Compound & Symmetry & System & Functional & Remark & Defect formation enthalpy ΔH$_{f}$ [eV] \\
\hline
trigonal Mn$_{6}$BGe$_{2}$ & P31m & neutral antisite Mn on the Ge sublattice ($\mathrm{Mn_{Ge}}$), relative to the pure elements, supercell of 27 atoms & r2SCAN+rVV10 & - & 2.2 \\
monoclinic Sn$_{3}$Si$_{13}$ & Cm & neutral Si monovacancy ($\mathrm{V_{Si}}$) (site 5 of 13), Si-rich limit, 32-atom supercell & PET-OMat-S (machine-learned potential) & - & 1.7 \\
triclinic InGa$_{5}$P$_{3}$Sb$_{3}$ & P1 & neutral Sb monovacancy ($\mathrm{V_{Sb}}$) (site 3 of 3), relative to the pure elements, supercell of 24 atoms & rev-vdW-DF2 & doubtful: it includes the strain energy of another functional's geometry & 2.0 \\
monoclinic CsRbAgSb & P2$_{1}$/m & neutral Cs monovacancy ($\mathrm{V_{Cs}}$), relative to the pure elements, supercell of 32 atoms & r2SCAN+D4 & doubtful: it includes the strain energy of another functional's geometry & 1.7 \\
tetragonal Ca$_{5}$Sn$_{2}$Sb & I4/mcm & neutral N interstitial defect ($\mathrm{N_{i}}$), relative to the pure elements, supercell of 32 atoms & SevenNet-0 (machine-learned potential) & - & -1.2 \\
Mg2Au2Ag & P4/mbm & neutral Au-on-Mg antisite, 30-atom cell, from the pure elements & DFT (PBEsol) & - & 1.1 \\
rhombohedral Ca$_{3}$Ir$_{2}$Ga & R$\bar{3}$c & neutral interstitial Ir ($\mathrm{Ir_{i}}$), relative to the pure elements, supercell of 24 atoms & TM & doubtful: it includes the strain energy of another functional's geometry & -0.1 \\
Ti5GaSb2 & I4/mcm & neutral Sb vacancy, 32-atom cell, from the pure elements & DFT (r2SCAN) & - & 4.0 \\
Au3Ag2In & P-6m2 & neutral In-on-Ag antisite, 24-atom cell, from the pure elements & PBEsol+D3(BJ) & doubtful: it includes the strain energy of another functional's geometry & -0.5 \\
tetragonal TaPd$_{6}$Te & P4/mmm & neutral C interstitial defect ($\mathrm{C_{i}}$), relative to the pure elements, supercell of 32 atoms & MS0 & doubtful: it includes the strain energy of another functional's geometry & 2.5 \\
trigonal WMo$_{2}$S$_{5}$Te & P3m1 & neutral antisite W on the Te sublattice ($\mathrm{W_{Te}}$), relative to the pure elements, supercell of 36 atoms & r2SCAN+rVV10 & - & 4.4 \\
TaNb3V2C3 & P3m1 & neutral C vacancy (next to 3 Ta and 3 V), 36-atom cell, from the pure elements & r2SCAN+rVV10+SOC & doubtful: it includes the strain energy of another functional's geometry & 3.3 \\
VIr7 & Fm-3m & neutral Ir vacancy (next to 12 Ir), 32-atom cell, Ir-rich & optB86b-vdW & doubtful: it includes the strain energy of another functional's geometry & 2.0 \\
orthorhombic Nb$_{2}$MoVS$_{8}$ & Pmm2 & neutral antisite Mo on the Nb sublattice ($\mathrm{Mo_{Nb}}$) (site 1 of 2), relative to the pure elements, supercell of 24 atoms & OFR2 & doubtful: it includes the strain energy of another functional's geometry & 0.6 \\
La2RuZn3 & R-3m & neutral La vacancy, 24-atom cell, from the pure elements & DFT (r2SCAN) & - & 0.9 \\
trigonal YGaGe & P3m1 & neutral Ge monovacancy ($\mathrm{V_{Ge}}$), relative to the pure elements, supercell of 24 atoms & optB88-vdW & doubtful: it includes the strain energy of another functional's geometry & 0.3 \\
tetragonal ScHfCu & I4mm & neutral antisite Hf on the Sc sublattice ($\mathrm{Hf_{Sc}}$), relative to the pure elements, supercell of 27 atoms & hybrid DFT (HSE06) & doubtful: it includes the strain energy of another functional's geometry & -0.2 \\
Co2Pt & Pnma & neutral Co-on-Pt antisite, 24-atom cell, Co-rich & DFT (r2SCAN) & - & 0.1 \\
tetragonal In$_{4}$Sb$_{3}$Se & I$\bar{4}$2m & neutral antisite In on the Sb sublattice ($\mathrm{In_{Sb}}$) (site 1 of 2), relative to the pure elements, supercell of 32 atoms & r2SCAN+D3(BJ) & doubtful: it includes the strain energy of another functional's geometry & -0.4 \\
Ga4Al2N5P & Cm & neutral Ga vacancy (site 1 of 4), 36-atom cell, from the pure elements & DFT (r2SCAN) & - & 5.8 \\
GaAl5N4P2 & P3m1 & neutral Ga interstitial, 36-atom cell, from the pure elements & DFT (r2SCAN) & - & 4.3 \\
tetragonal TaNb$_{4}$W$_{5}$ & P4/mmm & neutral W monovacancy ($\mathrm{V_{W}}$) (site 2 of 3), relative to the pure elements, supercell of 40 atoms & MACE-MPA-0 (machine-learned potential) & - & 2.8 \\
MgHgSe2 & I-42d & neutral Hg-on-Mg antisite, 32-atom cell, from the pure elements & DFT (PBEsol) & - & 2.0 \\
monoclinic YPdAs$_{2}$ & C2/m & neutral antisite Y on the Pd sublattice ($\mathrm{Y_{Pd}}$), relative to the pure elements, supercell of 32 atoms & hybrid DFT (HSE06) & doubtful: it includes the strain energy of another functional's geometry & -1.3 \\